Calculated properties

[r2SCAN] amorphous InGaZnO4 generated with a cooling rate of 270 K/ps, Zn atom (bonded to 4 O; to 5 O without the defect; 2.82 Å from the defect) at interstitial H (charge -1; as a hydroxyl; nearest metals Ga at 2.5 Å, Zn at 2.6 Å, Zn at 2.7 Å, In at 2.7 Å and Zn at 2.8 Å) (remark: not checked against measurements; a learned potential made the glass; it may ionize in a larger cell; metals trap two of the electrons, and in HSE06 such forms are almost never as stable as charge +1; includes a lasting rearrangement of the glass; without the cell's charged background, about 0.2 eV higher per unit of positive charge; with the core hole its sign may differ): initial-state Zn 1s core-level binding energy shift relative to the Zn average in the defect-free film = 0.00 eV, ΔEB(Zn 1s, initial state) with respect to the same site in the defect-free cell = 0.35 eV
[r2SCAN+rVV10] Zn adatom on free-standing 1H-WS2 monolayer with a WS_3 vacancy cut from the upper face, one W removed with three of its S neighbours (remark: this method missed its lab check): adsorption energy at the most stable site, relative to the isolated atom (positive = bound) = 1.72 eV, relative energy of the permeation transition state (reference: isolated atom) = -1.55 eV, ΔE at the most stable site vs. bulk Zn = -0.04 eV, E_f of the penetration transition state (μ_Zn = bulk Zn) = 0.13 eV, lowest-energy-site energy with respect to an adatom on the pristine monolayer = -1.55 eV, energy of the penetration transition state referenced to the adatom on the pristine sheet = -1.38 eV
[HSE06 on r2SCAN geometries] amorphous oxide with a metal composition of In:Ga:Zn = 1:1:2, Zn atom (bonded to 5 O; 3.48 Å from the defect) at an O vacancy (charge +2; the missing O was bonded to 2 In and 2 Zn; nearest metals Zn at 1.7 Å, In at 2.6 Å, Ga at 3.0 Å, Zn at 3.1 Å and Zn at 3.2 Å) (remark: such values missed their lab check; a learned potential made the glass; includes a lasting rearrangement of the glass): ⁶⁷Zn quadrupole coupling constant (C_Q) = 36.0 MHz
[RPBE on r2SCAN geometries] intrinsic fault in the (111) stacking of a random fcc Ir0.25Rh0.75 alloy, before any segregation (remark: the same calculation in r2SCAN missed its lab check): planar fault energy = 231 mJ/m²
[HISS] an O vacancy with added 2 H near the interface of amorphous HfO2 on amorphous In2O3, 2.0 Å into the amorphous HfO2 from interface 1 (remark: one site in one model; a lower structure may be missing; not checked against measurements): total binding energy with respect to 2 isolated H atoms (positive = stable), with the charge state held at +2 = 5.37 eV
[transition-state theory with Eckart tunneling on PW6B95-D3(BJ)//ωB97X-D3(BJ)] gas-phase reaction MoOF4 + cyclo[NHSiH2NHSiH2] → MoO(NHSiH2NHSiH2F)F3, second reactant: a molecular model of a silazane ring of two Si; surface modeled: silicon nitride (remark: not checked against measurements; a structure keeps a stray imaginary mode; overstated, as the saddle lies below the reactants): log10 rate constant (cm3 molecule-1 s-1, 100 °C, high-P limit) = -10.1, log10 rate constant (cm3 molecule-1 s-1, 200 °C, high-P limit) = -11.0, log10 rate constant (cm3 molecule-1 s-1, 300 °C, high-P limit) = -11.7, log10 rate constant (cm3 molecule-1 s-1, 400 °C, high-P limit) = -12.1
[PBEsol] diamond-cubic Ge, Al interstitial (Al_i), in the lowest-energy configuration along its migration path (remark: the same calculation in r2SCAN missed its lab check): principal value of the isotropic elastic dipole tensor, P, for q = +1 and EF = E_VBM (positive = expansive) = 9.6 eV
[r2SCAN with HSE06 band edges] rutile MgF2 in P42/mnm, interstitial C (remark: a lower state may be missing; the guest may have taken a host atom's site; a further charge may be stable): q_min (lowest stable charge state) = -3 e
[r2SCAN+rVV10] ZnMe2 adsorbed on fluorinated bixbyite In2O3(111), with 10.1 F per nm², molecular adsorption, coverage 0.56 nm⁻² (remark: the gap nearly closes, so it's sensitive to the cell and method; one of several forms of this termination; at best metastable, as a reacted form is lower in r2SCAN+rVV10): q_ads (Bader, net) = 0.82 e, adsorption-induced vacuum level shift = -1.07 eV, modulus of the adsorbate's Hirshfeld-projected spin magnetic moment = 0.98 μ_B
[HSE06 ΔSCF on r2SCAN+rVV10 geometries] (101)-oriented α-cristobalite SiO2 with a single-silanol surface concentration of 4.9 × 10¹⁴ cm⁻², O atom (in Cl3H2HfO3Zr; bonded to H, Hf and Zr) of the adsorbed product of the step Hf-O-H* + ZrCl4 → Hf-O-ZrCl3* + HCl (earlier: HfCl4 binds at O-H and loses Cl as HCl, then H2O replaces the grafted group's Cl with OH, releasing HCl (three times)), coverage = 0.61/nm2 (remark: not checked against measurements; the product may have lower forms): oxygen 1s core-electron binding energy shift (ΔCEBE) from O bonded to 2 H in gaseous H2O = -1.40 eV
[ωB97M-V//ωB97X-D3(BJ)] the gas-phase ligand exchange TiI4 + Si2H6 → TiHI3 + SiH3SiH2I: Eckart tunnelling factor κ at 100 °C for the highest TS = 1, Eckart tunnelling factor κ at 200 °C for the highest TS = 1, Eckart tunnelling factor κ at 300 °C for the highest TS = 1, Eckart tunnelling factor κ at 400 °C for the highest TS = 1
[ωB97X-D3(BJ)] the product complex of the gas-phase ligand exchange GeCl4 + Zn(C2H5)2 → GeCl3CH2CH3 + Zn(C2H5)Cl, singlet: Zn–Cl distance (bond formed in the reaction) = 2.15 angstrom, Zn-Cl Mayer bond order (bond formed by the reaction) = 0.93